First-principles data

r2SCAN meta-GGA run on HfZr2Ru3 (space group P4/mmm) finished: DOS within ~0.2 eV of EF = 0.238 states/eV per atom, ħω_p (directional average) = 4.468 eV, in-plane Drude plasma frequency = 4.564 eV, Drude plasma frequency for light polarized along c = 4.269 eV, product of resistivity and electron mean free path, averaged over directions = 19.66 10⁻¹⁶ Ω m², basal-plane ρλ = 19.00 10⁻¹⁶ Ω m²
r2SCAN meta-GGA run on TiZn₂GeO₆ (space group R3, No. 146) finished: lowest zone-centre optic mode frequency (negative when imaginary) = 109.5 cm^-1
vdW-DF3-opt1 run on TiSn₄S₄Se₆ (space group P3m1, No. 156), +2.25% biaxial strain in the (0001) plane finished: computed smallest direct gap = 0.259 eV
r2SCAN meta-GGA run on Hg₂GeSiAs₄ (space group I-4, No. 82) finished: unit cell dimension a = 5.940 Å, cell parameter along the c axis = 11.21 Å, mass per unit volume = 6.727 g/cm^3, average nearest-neighbour interatomic distance = 2.452 Å
WC run on B2 AgSc finished: DOS within ~0.4 eV of EF = 1.029 states/eV per atom
DFT-LDA run on Mg2Sn4Bi3As (space group Cm) (remark: doubtful: it includes the strain energy of another functional's geometry) finished: mixing energy relative to MgSn₂As₂ and MgSn₂Bi₂ in the Cmc21 structure = 30.64 meV/atom
PET-OMat-S (machine-learned potential) run on GaPt₅ (space group P-62m, No. 189) finished: enthalpy of formation = -0.2 eV/atom
DFT-LDA run on Nb2PtS4Se2 (space group P3m1) finished: DOS within ~0.2 eV of EF = 0.499 states/eV per atom
DFT (PBEsol) run on VBaF₆ (space group R-3m, No. 166) (remark: without LO-TO splitting) finished: highest optical phonon frequency at Γ = 607 cm^-1
mTASK run on ordered Sn₀.₁Ge₀.₃Si₀.₆ (space group R3m, No. 160) finished: harmonic average of the effective mass of holes over crystal directions = 0.197 m0
OFR2 run on AlHg₂AgS₄ (space group I-42m, No. 121) finished: computed bandgap energy = 0.6 eV
HSE06 hybrid DFT run on Ga₂ZnO₄ (space group Cmcm, No. 63), on the lattice of ZnAl2O4 finished: computed smallest direct gap = 4.794 eV
MS0 run on GaNaGeO₄ (space group I-4, No. 82) finished: enthalpy of formation = -2.0 eV/atom
MACE-MPA-0 (machine-learned potential) run on In₅P₂AsN₂ (space group R3m, No. 160) (remark: without LO-TO splitting) finished: highest optical phonon frequency at Γ = 516 cm^-1
r2SCAN meta-GGA run on HgCdSeTe (space group Pm, No. 6) finished: shortest Se–neighbor distance in the first coordination shell = 2.676 Å, maximum first-shell bond length around selenium = 2.730 Å
r2SCAN meta-GGA run on TiAl₂MgO₆ (space group R-3, No. 148) finished: atomic volume = 10 Å³ per atom